Computed values

| Crystal | Space group | Case | Theory | Remark | Result |
|---|---|---|---|---|---|
| AgGaGeSe<sub>4</sub> | I-4 | (1 0 1) surface | r2SCAN+rVV10 | - | surface formation energy 0.5 J/m² |
| CsDySiS<sub>4</sub> | P2<sub>1</sub>2<sub>1</sub>2<sub>1</sub> | - | r2SCAN+rVV10 | 4f moments left out | total magnetic moment per atom 0.0 μB per atom |
| K<sub>8</sub>TaMo<sub>7</sub>O<sub>24</sub> | P4/mmm | - | r²SCAN | - | volume-normalized absorption cross-section of a small spherical particle in water, averaged over λ = 700–1350 nm 45.7 μm² per μm³; volume-normalized absorption cross-section of a small spherical particle in water, averaged over λ = 400–700 nm 4.7 μm² per μm³ |
| InTiS<sub>2</sub> | P6<sub>3</sub>/mmc | temperature: 300 | self-consistent phonons (a learned potential corrected by r2SCAN, on DFT's structure as the potential relaxed it when warm) | - | static ω<sub>min</sub> in the supercell (SCPH, r2SCAN-corrected ML potential, T = 300 K) -4 cm⁻¹; SCPH static frequency of the lowest cell-doubling phonon at room temperature with an r2SCAN-corrected MLIP 10 cm⁻¹; static frequency of the lowest-lying zone-centre optic mode at room temperature by SCPH with an interatomic potential corrected to the r2SCAN level 13 cm⁻¹; σ^A (300 K, SCPH, r²SCAN-corrected MLIP, incl. zero-point motion) 0.27; SCPH atomic volume at room temperature using an r2SCAN-corrected potential 21.74 Å^3/atom; vibrational contribution to the free energy at room temperature by SCPH with an interatomic potential corrected to the r2SCAN level -20.6 meV/atom |
| tetragonal yttrium pyrogermanate | - | (0 0 1) surface | r2SCAN+rVV10 | - | surface formation energy 1.4 J/m² |
| AuAt | F-43m | - | r2SCAN+rVV10 | - | shear modulus μ 3 GPa; elastic modulus (E) 10 GPa |
| Sc<sub>2</sub>AsTe | P6<sub>3</sub>/mmc | - | GGA-PBEsol | - | crystal density 5.52 g/cc; decomposition energy ΔE<sub>d</sub> (compound minus competing phases) -31 meV/atom; density of states at the Fermi level 0.53 per eV per atom |
| MgZnSb2 | Pca21 | - | r²SCAN | - | total magnetic moment per atom 0.0 μB per atom |
| CdZnGa3As3S2 | Cm | donors: 5, acceptors: 5, bias: 0.3 | Kwant, on bands from HSE06 with spin-orbit coupling | - | tunnelling current at a reverse bias of 0.3 V 4.7 log₁₀ of A/cm²; zero-bias tunneling resistance -4.6 log₁₀ of Ω cm²; J<sub>peak</sub> (forward tunnelling) 3.1 log₁₀ of A/cm² |
| RuRh<sub>3</sub>In<sub>4</sub> | R3 | - | r2SCAN+rVV10 | - | volume 17 Å^3/atom |
| Sc<sub>4</sub>Zr<sub>3</sub>O<sub>12</sub> (scandium zirconate) | P-1 | - | HSE | - | theoretical bandgap energy 5.8 eV |
| Ba3C6F5 | P3m1 | (0001) surface | r²SCAN | - | surface formation energy 0.3 J/m² |
| CuNi<sub>6</sub>O<sub>12</sub> | Imm2 | (1 0 1) surface | r²SCAN | - | surface formation energy 1.1 J/m² |
| LuO(NO<sub>3</sub>) | I-4 | - | r2SCANh | - | low-frequency dielectric constant 5 |
| pyrochlore gadolinium titanate | - | - | HSE06, on the structure from r2SCAN | - | ion-clamped dielectric constant from the HSE06 hybrid functional 4.99 |
| PbMo<sub>4</sub>Re<sub>2</sub>Se<sub>8</sub> | P-1 | - | HSE06, on the structure from r2SCAN+rVV10, of the electrons alone, at long wavelengths | - | Δn (HSE06) 0.163; index of refraction calculated with HSE06 3.726 |